When hexagonal hafnium scandium boride HfScB₄ (P6/mmm, hexagonal) (1:1 superlattice) is calculated with DFT-PBEsol, the resistivity times mean free path, ρλ (in the basal plane) is 11.46 10⁻¹⁶ Ω m², the resistivity times mean free path, ρλ (along c) is 12.77 10⁻¹⁶ Ω m², the Poisson's ratio (Hill average) is 0.123, the longitudinal speed of sound in a polycrystal is 8.407 km/s, the transverse speed of sound in a polycrystal is 5.511 km/s and the elastic Debye temperature is 840.5 K.

We ran DFT-r2SCAN on tetragonal intermetallic NbZn (P4/mmm, tetragonal) and found that its resistivity times mean free path, ρλ (in the basal plane) is 8.099 10⁻¹⁶ Ω m² and its resistivity times mean free path, ρλ (along c) is 24.05 10⁻¹⁶ Ω m².

We ran DFT-r2SCAN on tetragonal intermetallic BaAl₂Zn₂ (I4/mmm, tetragonal) and found that its resistivity times mean free path, ρλ (in the basal plane) is 11.85 10⁻¹⁶ Ω m², its resistivity times mean free path, ρλ (along c) is 20.13 10⁻¹⁶ Ω m², its Poisson's ratio (Hill average) is 0.208, its longitudinal speed of sound in a polycrystal is 4.649 km/s, its transverse speed of sound in a polycrystal is 2.821 km/s and its elastic Debye temperature is 330.1 K.

We ran DFT-PBEsol on tetragonal intermetallic LaAgGa₂Al (I4̄m2, tetragonal) and found that its resistivity times mean free path, ρλ (in the basal plane) is 20.50 10⁻¹⁶ Ω m², its resistivity times mean free path, ρλ (along c) is 30.74 10⁻¹⁶ Ω m², its Poisson's ratio (Hill average) is 0.249, its longitudinal speed of sound in a polycrystal is 4.769 km/s, its transverse speed of sound in a polycrystal is 2.758 km/s and its elastic Debye temperature is 336.5 K.

We ran DFT-PBEsol on TiN (R3m) and found that its resistivity times mean free path, ρλ (in the basal plane) is 32.56 10⁻¹⁶ Ω m² and its resistivity times mean free path, ρλ (along c) is 52.00 10⁻¹⁶ Ω m².

When trigonal intermetallic Cu₂AuIn₂ (P3m1, trigonal) is calculated with DFT-PBEsol, the resistivity times mean free path, ρλ (in the basal plane) is 10.72 10⁻¹⁶ Ω m², the resistivity times mean free path, ρλ (along c) is 15.29 10⁻¹⁶ Ω m², the Poisson's ratio (Hill average) is 0.341, the longitudinal speed of sound in a polycrystal is 3.855 km/s, the transverse speed of sound in a polycrystal is 1.896 km/s and the elastic Debye temperature is 244.2 K.

We ran DFT-PBEsol on trigonal nickel copper germanide Ni₂Cu₂Ge (P3̄m1, trigonal) and found that its resistivity times mean free path, ρλ (in the basal plane) is 7.599 10⁻¹⁶ Ω m², its resistivity times mean free path, ρλ (along c) is 8.671 10⁻¹⁶ Ω m², its Poisson's ratio (Hill average) is 0.373, its longitudinal speed of sound in a polycrystal is 5.066 km/s, its transverse speed of sound in a polycrystal is 2.281 km/s and its elastic Debye temperature is 328.7 K.

When trigonal tungsten vanadium nitride WVN (P3m1, trigonal) is calculated with DFT-r2SCAN, the resistivity times mean free path, ρλ (in the basal plane) is 6.118 10⁻¹⁶ Ω m² and the resistivity times mean free path, ρλ (along c) is 5.136 10⁻¹⁶ Ω m².